Neutral antisite vanadium on the tellurium sublattice (site 2 of 4) in TaTe$_8$V$_3$ (space group #187) (cell size N$_{atoms}$ = 36) was studied in r²SCAN+D3(BJ), where its density of electronic states g(E) within roughly 0.4 eV on either side of the Fermi level equals 0.413 states/eV per atom, its spin polarization P close to the Fermi level equals 43.34 %, its net spin magnetisation per cell equals 11.85 Bohr magnetons and its maximum site-projected spin moment equals 2.652 Bohr magnetons.
the (110) Zr4CoAg surface (space group P4/mmm) (4.5-Å-thick slab) was studied in HSE (remark: doubtful: the cells may be in different spin or electronic states, so their differences needn't come from the stated change), where its spin polarization P close to the Fermi level equals 34.08 %.
Au$_2$K$_2$Te$_4$Zr (space group #21) was studied in BLYP (remark: doubtful), where its hole effective mass m$_h$* harmonically averaged over directions equals 0.782 m0.
Within GGA-PBEsol, LiBaBiI5Cl (space group P1) is found to have a polycrystalline transverse sound velocity of 1.074 km s⁻¹ and a Debye temperature from elastic constants of 105.7 K.
A strontium atom occupying a barium lattice site (Sr$_{\mathrm{Ba}}$) in Ba$_2$InMg$_6$ (space group #12) (site fraction 1/8) was studied in r²SCAN, where its substitution energy equals 0.01 eV.
Within r²SCAN+rVV10, Hf$_2$Ni$_3$ (space group #64) is found to have an E$_{form}$ of -0.40 eV per atom.
Within r²SCAN, the (010) surface of YScO4 (space group Cm) (3.5 Å film) is found to have an EA of 1.74 eV.
The (100) surface of InNiO3 (space group Pnma) (10.6 Å film) was studied in HSE (remark: doubtful), where its calculated band gap equals 0.28 eV.
Within GGA-PBEsol, Ti2InS (space group R3m) is found to have a bulk modulus B of 111 GPa.
Within HSEsol, the Ag$_2$O$_4$P(001) surface (space group #70) (film 8.9 angstroms in thickness) is found to have a WF of 7.48 eV.
Bi6O8ICl (space group I4/mmm) was studied in HSE, where its energy of mixing ΔE$_{mix}$ (reference states: Bi$_3$O$_4$I and Bi$_3$O$_4$Cl, both in space group P4/mmm) equals 5.494 meV per atom.
Within r²SCAN+SOC, the Ba$_2$MgSr$_8$(110) surface (space group #12) (film 12.1 angstroms in thickness) is found to have a density of electronic states g(E) within roughly 0.2 eV on either side of the Fermi level of 1.468 states/eV per atom.